Computed values

fluorobenzoic acid (space group No. 14) / r2SCAN + spin-orbit coupling / spin splitting of the valence band 0.00 meV / spin-splitting parameter α of the valence band 0.00 eV Å / CB spin splitting 0.00 meV / conduction band spin splitting parameter α_c 0.00 eV Å
Ga1 In1 Mo1 O6 (space group No. 102) / r2SCAN + spin-orbit coupling / spin splitting of the valence band 0.00 meV / CB spin splitting 0.00 meV
Na2CdOTe (space group P4/mmm) / r2SCAN + spin-orbit coupling / spin splitting of the valence band 0.00 meV / spin-splitting parameter α of the valence band 0.00 eV Å / CB spin splitting 0.00 meV / conduction band spin splitting parameter α_c 0.00 eV Å
B4 O8 Po1 (space group No. 15) / r2SCAN + spin-orbit coupling / spin splitting of the valence band 0.00 meV / spin-splitting parameter α of the valence band 0.00 eV Å / CB spin splitting 0.00 meV / conduction band spin splitting parameter α_c 0.00 eV Å